Simulation summary

Q: What does DFT-r2SCAN give for AgPt3F16 in P-1?
A: The shear modulus G is 10 GPa and the E-modulus is 27 GPa.

Q: What does DFT-r2SCAN give for cubic Ir3Pb7 in #229 (spin-restricted)?
A: The shear modulus G is 32.9 GPa and the E-modulus is 88.1 GPa.

Task: estimate the DFT-r2SCAN result for monoclinic NiPt4Te4 in #10.
Answer: shear modulus G 35 GPa and E-modulus 95 GPa

Q: What does r2SCAN+rVV10 give for tetragonal PtSn2O6 in #136?
A: The shear modulus G is 92 GPa and the E-modulus is 244 GPa.

Q: What does r2SCAN+U give for triclinic AgMnF6 in #2?
A: The shear modulus G is 18 GPa and the E-modulus is 45 GPa.

Task: estimate the DFT-r2SCAN result for orthorhombic Pt3In2 in #51.
Answer: shear modulus G 55 GPa and E-modulus 147 GPa

Task: estimate the r2SCAN+U result for monoclinic Ni3Rh2O6 in #12.
Answer: shear modulus G 83 GPa and E-modulus 217 GPa

Task: estimate the DFT-r2SCAN result for trigonal Hf2Cd2N in #164.
Answer: shear modulus G 72 GPa and E-modulus 181 GPa

Task: estimate the DFT-r2SCAN result for monoclinic Zr19Te20 in #6.
Answer: shear modulus G 51 GPa and E-modulus 127 GPa

Q: What does DFT-r2SCAN give for tetragonal Sm2Zr2O5SeS in #129?
A: The shear modulus G is 53 GPa and the E-modulus is 140 GPa.

Task: estimate the r2SCAN+rVV10 result for orthorhombic CaSn2O3 in #62.
Answer: shear modulus G 19 GPa and E-modulus 48 GPa

Task: estimate the DFT-r2SCAN result for Ca2ScOsO6 in P21/c.
Answer: shear modulus G 90 GPa and E-modulus 230 GPa

Q: What does DFT-PBEsol give for tetragonal TaNi12Ge3 in #123?
A: The shear modulus G is 100 GPa and the E-modulus is 261 GPa.

Q: What does DFT-r2SCAN give for Ca3AgCdAs2Te2 in R3m?
A: The shear modulus G is 24 GPa and the E-modulus is 62 GPa.

Q: What does DFT-r2SCAN give for Ag24In7Si in Pm-3m?
A: The shear modulus G is 19 GPa and the E-modulus is 53 GPa.

Q: What does DFT-r2SCAN give for rutile VO2 in P42/mnm?
A: The shear modulus G is 121 GPa and the E-modulus is 312 GPa.

Task: estimate the DFT-PBEsol result for tetragonal zirconium silicon selenide in #129.
Answer: shear modulus G 81 GPa and E-modulus 198 GPa

Task: estimate the DFT-r2SCAN result for tetragonal Ba3TiS5 in #140.
Answer: shear modulus G 24 GPa and E-modulus 61 GPa

Q: What does DFT-r2SCAN give for hexagonal ZnHf4N3 in #194?
A: The shear modulus G is 116 GPa and the E-modulus is 291 GPa.

Task: estimate the DFT-r2SCAN result for orthorhombic Ba2Sc12Pd10CuSb12S2 in #25.
Answer: shear modulus G 42 GPa and E-modulus 109 GPa

Task: estimate the DFT-PBEsol result for hexagonal Ta3WN4 in #187.
Answer: shear modulus G 229 GPa and E-modulus 571 GPa

Task: estimate the DFT-PBEsol result for tetragonal Cs3Nb8O12 in #107.
Answer: shear modulus G 52 GPa and E-modulus 131 GPa

Q: What does DFT-r2SCAN give for trigonal MgBe2(PO4)2 in #147?
A: The shear modulus G is 77 GPa and the E-modulus is 192 GPa.

Task: estimate the DFT-r2SCAN result for K3V5O14 in P31m.
Answer: shear modulus G 21 GPa and E-modulus 54 GPa